With r2SCAN, we obtain for the (100) surface of Ba2LuBO2N2 in P4/mmm a surface energy of 0.91 J/m2.
Experiment gives Ir3Nb (Pm-3m) a density of 18.8 g/cm³ (L12). Calculations on Ir₃Nb in Pm3̄m with r2SCAN yield a density of 18.75 g/cm³, an energy above competing phases of 9 meV/atom, a cohesive energy of 7.63 eV/atom and a states at Fermi level of 0.31 per eV per atom.
Calculations on Ga₂SrSeS₃ in Fddd with r2SCAN yield an electron mass in the lightest direction of 0.43 mₑ, an electron mass in the heaviest direction of 1.92 mₑ, an electrons' distance to the next band at their edge of 0.37 eV, an electrons' least distance to the next band, among the states near their edge of 0.28 eV, a distance from the electrons' edge to the other spin's of 0.00 eV and a hole mass in the lightest direction of 0.58 mₑ.
With PBEsol, we obtain for Ga₂Ti₅ (201̄) in P2₁/m a surface energy of 2.17 J/m2.
With r2SCAN, we obtain for Gd3As5O12 in I-43m (remark: the magnetic order is undecided) a largest atomic moment of 6.85 μB, a magnetisation of 0.27 T and a lead of parallel spins over the best other order of -1 meV per magnetic atom.
Calculations on NiCo (101̄1) in R3̄m with r2SCAN yield a work function of 4.68 eV.
With r2SCAN, we obtain for Ti₂GeO₆ in Ibam a volume of 17.2 Å³/atom.
With r2SCAN, we obtain for Nd₆PbGe₂S₁₄ in P3 a bulk modulus of 68 GPa.
With r2SCAN, we obtain for NiRu3Os6Cu6Zn2H2 in P3m1 a bulk modulus of 234 GPa.
Calculations on Cd₂Sb₂Se₃S₂ in R3m with r²SCAN+rVV10 yield a volume of 26.2 Å³/atom.
Calculations on SnAlAgSe₄ in Imma with HSE06 yield a formation energy of -0.58 eV/atom.
Calculations on In₂Sc₆N₅ (0001) in P6₃/mmc with r²SCAN+rVV10 yield a surface energy of 0.87 J/m2.